DFT results

| Crystal | Space group | Method | Result |
|---|---|---|---|
| rhombohedral LaNi₂Ir | R3m | r2SCAN meta-GGA | per-atom electron population of the occupied La(5d) states 2.1; occupied La 5d band center relative to the Fermi level -2.90 eV; per-atom electron population of the occupied La(4f) states 0.2; occupied La 4f band center relative to the Fermi level -2.09 eV; per-atom electron population of the occupied Ni(3d) states 8.8; occupied Ni 3d band center relative to the Fermi level -1.88 eV |
| monoclinic K₃La(PO₄)₂ | P2₁/m | r2SCAN meta-GGA | per-atom electron population of the occupied P(3p) states 1.1; phosphorus 3p band centre (filled states only, valence band top at zero) -4.68 eV; per-atom electron population of the occupied O(2p) states 5.0; oxygen 2p band centre (filled states only, valence band top at zero) -2.36 eV |
| tetragonal Pd₆BiSe₂ | I4mm | r2SCAN meta-GGA | per-atom electron population of the occupied Se(4p) states 4.3; occupied Se 4p band center relative to the Fermi level -4.47 eV |
| cubic La₂RuCu | Fm3̄m | r2SCAN meta-GGA | per-atom electron population of the occupied La(5d) states 2.3; occupied La 5d band center relative to the Fermi level -2.17 eV; per-atom electron population of the occupied La(4f) states 0.2; occupied La 4f band center relative to the Fermi level -1.59 eV; per-atom electron population of the occupied Ru(4d) states 7.4; occupied Ru 4d band center relative to the Fermi level -1.61 eV |
| orthorhombic Ca₂InBr₅ | Cmcm | r2SCAN+rVV10 | per-atom electron population of the occupied In(5s) states 2.0; indium 5s band centre (filled states only, valence band top at zero) -2.16 eV; per-atom electron population of the occupied In(5p) states 0.8; per-atom electron population of the occupied Br(4p) states 5.7; bromine 4p band centre (filled states only, valence band top at zero) -2.15 eV |
| cubic BaCuP | P2₁3 | r2SCAN meta-GGA | per-atom electron population of the occupied Ba(5p) states 6.0; barium 5p band centre (filled states only, valence band top at zero) -13.53 eV; per-atom electron population of the occupied Cu(3d) states 9.8; copper 3d band centre (filled states only, valence band top at zero) -2.78 eV; per-atom electron population of the occupied P(3p) states 4.7; phosphorus 3p band centre (filled states only, valence band top at zero) -2.54 eV |
| La2CoAuC | P4/mmm | r2SCAN meta-GGA | per-atom electron population of the occupied Au(5d) states 9.6; occupied Au 5d band center relative to the Fermi level -4.89 eV; per-atom electron population of the occupied C(2p) states 3.3; occupied C 2p band center relative to the Fermi level -2.99 eV |
| orthorhombic PdCu₅Al₆ | Cmmm | r2SCAN meta-GGA | per-atom electron population of the occupied Pd(4d) states 9.4; occupied Pd 4d band center relative to the Fermi level -5.03 eV; per-atom electron population of the occupied Cu(3d) states 9.7; occupied Cu 3d band center relative to the Fermi level -4.60 eV; per-atom electron population of the occupied Al(3p) states 2.5; occupied Al 3p band center relative to the Fermi level -4.91 eV |